monoclinic TaVN2 in Cm, #8 by revPBE (remark: doubtful) -> density of states within about 0.4 eV of the Fermi level 0.238 states/eV per atom
trigonal PtTe2 in P-3m1, #164, neutral Te_Pt center, 27-atom host supercell by DFT (PBEsol) -> density of states within about 0.4 eV of the Fermi level 0.431 states/eV per atom
orthorhombic TiSe in Pnma, #62, Sn_Ti center, Sn doping level: 25% by r2SCAN meta-GGA -> density of states within about 0.4 eV of the Fermi level 0.625 states/eV per atom
hexagonal WVS4 in P-6m2, #187, As_S center (next to 3 W), 1 out of 16 by DFT (PBE) -> density of states within about 0.4 eV of the Fermi level 0.437 states/eV per atom, spin polarisation near the Fermi level -17.72 %, net spin moment of the cell 2.749 μB, largest spin moment on one atom 0.654 μB